{"formula": "Rb₃AgAu₃", "sg": "No. 63", "case": "wavelength: 1064, thickness: 10", "xc": "r2SCAN, from the optical spectrum", "plasma energy of the free electrons [eV]": 3.39}
{"formula": "Y₃Cu₂O₆", "sg": "No. 139", "xc": "r2SCAN, from the optical spectrum", "plasma energy of the free electrons [eV]": 3.01}
{"formula": "LiMgSn", "sg": "No. 216", "xc": "r2SCAN, from the optical spectrum", "plasma energy of the free electrons [eV]": 5.70}
{"formula": "NiPb₂", "sg": "No. 136", "xc": "r2SCAN, from the optical spectrum", "plasma energy of the free electrons [eV]": 5.33}
{"formula": "Sr₂LaO₃", "sg": "No. 139", "case": "wavelength: 633, thickness: 10", "xc": "PBEsol, from the optical spectrum", "plasma energy of the free electrons [eV]": 4.10}
{"formula": "W₆O₁₅N", "sg": "No. 51", "xc": "r2SCAN, from the optical spectrum", "plasma energy of the free electrons [eV]": 3.21}
{"formula": "SnBi₈Se", "sg": "No. 166", "xc": "r2SCAN+rVV10, from the optical spectrum", "plasma energy of the free electrons [eV]": 2.07}
{"formula": "Dy₂PS", "sg": "No. 166", "xc": "r2SCAN, from the optical spectrum", "plasma energy of the free electrons [eV]": 5.34}
{"formula": "PtZnSn", "sg": "F-43m", "xc": "r2SCAN, from the optical spectrum", "plasma energy of the free electrons [eV]": 8.10}
{"formula": "LaTiN₂", "sg": "No. 129", "xc": "r2SCAN+rVV10, from the optical spectrum", "plasma energy of the free electrons [eV]": 3.69}
{"formula": "Nb₅Se₄", "sg": "No. 87", "xc": "r2SCAN, from the optical spectrum", "plasma energy of the free electrons [eV]": 3.10}
{"formula": "NaLi2Zr3Se4S2", "sg": "Fddd", "xc": "r2SCAN, from the optical spectrum", "plasma energy of the free electrons [eV]": 3.39}
{"formula": "In₄S₅", "sg": "No. 166", "xc": "r2SCAN+rVV10, from the optical spectrum", "plasma energy of the free electrons [eV]": 3.74}
{"formula": "K₂Cu₃Se₃", "sg": "No. 36", "xc": "r2SCAN+rVV10, from the optical spectrum", "plasma energy of the free electrons [eV]": 2.58}
{"formula": "Sr₂GeMoO₆", "sg": "No. 123", "case": "wavelength: 633, thickness: 10", "xc": "r2SCAN+rVV10, from the optical spectrum", "plasma energy of the free electrons [eV]": 2.35}
{"formula": "Sc3Sb2S", "sg": "P-3m1", "xc": "r2SCAN+rVV10, from the optical spectrum", "plasma energy of the free electrons [eV]": 3.27}